DFT results

[vdW-DF2] LuZrSbO6 in P312: Hill-averaged shear modulus G_H = 70.60 GPa, modulus of elasticity (Hill average) = 180.6 GPa, elastic stiffness c11 = 264.3 GPa, elastic stiffness c12 = 116.6 GPa, elastic stiffness c13 = 90.27 GPa
[HSE06] InGa5P3Sb3 in P3m1: Hill-averaged shear modulus G_H = 36.87 GPa, modulus of elasticity (Hill average) = 92.29 GPa, elastic stiffness c11 = 112.0 GPa, elastic stiffness c12 = 37.43 GPa, elastic stiffness c13 = 30.61 GPa, elastic stiffness c33 = 137.1 GPa
[PET-MAD-S 1.6+D3(BJ) (machine-learned potential)] Cs2RbInF4 in P2/m: Hill-averaged shear modulus G_H = 11.78 GPa, modulus of elasticity (Hill average) = 31.42 GPa, Poisson's ratio (Voigt–Reuss–Hill average) = 0.333, polycrystalline P-wave velocity = 3.160 km s⁻¹, speed of sound (shear waves, polycrystal) = 1.580 km s⁻¹, Debye temperature from elastic constants = 183.3 K
[PET-OMat-S (machine-learned potential)] SnPbSi2O8 in Cmmm: Hill-averaged shear modulus G_H = 92.19 GPa, modulus of elasticity (Hill average) = 239.9 GPa, Poisson's ratio (Voigt–Reuss–Hill average) = 0.301, polycrystalline P-wave velocity = 6.997 km s⁻¹, speed of sound (shear waves, polycrystal) = 3.733 km s⁻¹, Debye temperature from elastic constants = 564.0 K